Computed values

- α-B3LaO6: r²SCAN static dielectric constant 8.9
- YThCCl2 [P3m1]: r2SCAN+rVV10 volume 22.9 Å³ per atom
- CsHfLiTe3 [Cmcm]: r²SCAN (remark: without LO-TO splitting) highest zone-center phonon 385 cm⁻¹
- BaCo2P2 [I4/mmm]: r2SCAN+rVV10, for the best-conducting or the mean polarisation (remark: above a zero of ε1 at 1.77 eV that is too damped to count) energy of the lowest plasmon for the best-conducting or the mean polarisation 13.02 eV
- InO6TaTi [P21/c]: r²SCAN volume 11.5 Å³ per atom
- SbBr3 [Pnma]: r2SCAN+D3 formation energy -0.67 eV per atom; vs expt.: SbBr3 (phase not stated): formation enthalpy = -62 kcal/mol (298 K)
- RbTa3Te3 [P21/m]: r2SCAN+rVV10 formation energy -0.54 eV per atom
- LiSn2 [Cmce], nonmagnetic calculation: r²SCAN formation energy -0.11 eV per atom